Computed values

When ordered Hg₀.₅Zn₀.₅Se (space group No. 156) (on the lattice of HgZnS2) is calculated with mBJ, the theoretical smallest direct gap is 1.280 eV.
We ran PBE0@PBE on a sheet of ordered W₀.₅Mo₀.₅Te₂ (+2% biaxial strain in its plane) and found that its theoretical smallest direct gap is 2.156 eV.
When Hf3TiO8 (space group P2/m) is calculated with SCAN, the theoretical smallest direct gap is 2.809 eV.
When the barium zirconium tin oxide Ba₃Zr₂SnO₉ (space group No. 123) (at 4 GPa) is calculated with r2SCAN meta-GGA, the theoretical smallest direct gap is 3.863 eV.
We ran DFT (PBEsol) on the indium gallium oxide InGaO₃ (space group No. 155) (+1.5% shear strain between [0001] and [1-100]) and found that its theoretical smallest direct gap is 1.550 eV. Experimentally, unstrained InGaO3 (β-Ga2O3 type, C2/m) has a band gap of 3.3 eV (approximate).
When GaAl2Sb3 (space group Imm2) (+1.5% uniaxial strain along [010]) is calculated with HSE06@PBE, the theoretical smallest direct gap is 1.496 eV.
When In2Al2Sb3As (space group R3m) is calculated with HSEsol, the theoretical smallest direct gap is 0.202 eV.
We ran revPBE on SnSi3O8 (space group C2/m) and found that its theoretical smallest direct gap is 3.293 eV.